Within WC, cubic Ta3Nb (Fm-3m) (remark: doubtful: it includes the strain energy of another functional's geometry) is found to have an enthalpy of mixing ΔH_mix with respect to pure Im-3m tantalum and Im-3m niobium of -0.066 meV/atom.